Calculated properties

| formula | symmetry | method | remark | result |
|---|---|---|---|---|
| tetragonal La$_{2}$InO$_{2}$ | I4/mmm | Boltzmann equation in r²SCAN | without scattering by spins | ratio of the lattice thermal conductivity in r2SCAN at 300 K in the best direction to that in the worst 3.65; lattice thermal conductivity in r2SCAN at 300 K in the worst direction 1.17 W/(m K); mean lattice thermal conductivity at 300 K by the Boltzmann equation in r2SCAN 3.25 W/(m K) |
| YAl7N8 | Cm | Boltzmann equation in r²SCAN | - | ratio of the lattice thermal conductivity in r2SCAN at 300 K in the best direction to that in the worst 1.1; lattice thermal conductivity in r2SCAN at 300 K in the worst direction 39.17 W/(m K); mean width of the phonons, as a share of their frequency, in r2SCAN at 300 K 0.4 %; mean lattice thermal conductivity at 300 K by the Boltzmann equation in r2SCAN 41.05 W/(m K) |
| tetragonal Cd$_{4}$MnTe$_{5}$ | I$\bar{4}$ | Boltzmann equation in r²SCAN | without scattering by spins | ratio of the lattice thermal conductivity in r2SCAN at 300 K in the best direction to that in the worst 1.06; lattice thermal conductivity in r2SCAN at 300 K in the worst direction 4.73 W/(m K); mean lattice thermal conductivity at 300 K by the Boltzmann equation in r2SCAN 4.94 W/(m K) |
| orthorhombic Cu$_{2}$SnSe$_{2}$S | Cmc2$_{1}$ | Boltzmann equation in r²SCAN | without scattering by electrons | ratio of the lattice thermal conductivity in r2SCAN at 300 K in the best direction to that in the worst 1.16; lattice thermal conductivity in r2SCAN at 300 K in the worst direction 5.13 W/(m K); mean lattice thermal conductivity at 300 K by the Boltzmann equation in r2SCAN 5.50 W/(m K) |
| stannite-type Cu$_{2}$HgGeTe$_{4}$ | - | Boltzmann equation in r²SCAN | without scattering by electrons | ratio of the lattice thermal conductivity in r2SCAN at 300 K in the best direction to that in the worst 1.25; lattice thermal conductivity in r2SCAN at 300 K in the worst direction 2.27 W/(m K); mean lattice thermal conductivity at 300 K by the Boltzmann equation in r2SCAN 2.66 W/(m K) |
| orthorhombic RuTa$_{2}$O$_{7}$F | Cmmm | Boltzmann equation in r²SCAN | without scattering by spins | ratio of the lattice thermal conductivity in r2SCAN at 300 K in the best direction to that in the worst 1.43; lattice thermal conductivity in r2SCAN at 300 K in the worst direction 12.1 W/(m K); mean lattice thermal conductivity at 300 K by the Boltzmann equation in r2SCAN 14.23 W/(m K) |
| rhombohedral Mg$_{2}$AlCr$_{3}$S$_{8}$ | R$\bar{3}$m | Boltzmann equation in r²SCAN | without scattering by spins | ratio of the lattice thermal conductivity in r2SCAN at 300 K in the best direction to that in the worst 1.11; lattice thermal conductivity in r2SCAN at 300 K in the worst direction 16.89 W/(m K); mean lattice thermal conductivity at 300 K by the Boltzmann equation in r2SCAN 18.08 W/(m K) |
| Na2VO3 | Pnma | Boltzmann equation in r²SCAN | without scattering by spins | ratio of the lattice thermal conductivity in r2SCAN at 300 K in the best direction to that in the worst 1.95; lattice thermal conductivity in r2SCAN at 300 K in the worst direction 2.19 W/(m K); mean lattice thermal conductivity at 300 K by the Boltzmann equation in r2SCAN 2.98 W/(m K) |
| MnTi3Se6 | R-3 | Boltzmann equation in r²SCAN | without scattering by electrons or spins | ratio of the lattice thermal conductivity in r2SCAN at 300 K in the best direction to that in the worst 2.03; lattice thermal conductivity in r2SCAN at 300 K in the worst direction 1.53 W/(m K); mean lattice thermal conductivity at 300 K by the Boltzmann equation in r2SCAN 2.59 W/(m K) |
| orthorhombic Ra$_{2}$Ge | Pnma | Boltzmann equation in r²SCAN | without scattering by electrons; metallic, and in good metals electrons carry most of the heat; the lattice part leaves out scattering by electrons, so may be too high | ratio of the lattice thermal conductivity in r2SCAN at 300 K in the best direction to that in the worst 1.06; lattice thermal conductivity in r2SCAN at 300 K in the worst direction 0.62 W/(m K); mean lattice thermal conductivity at 300 K by the Boltzmann equation in r2SCAN 0.64 W/(m K) |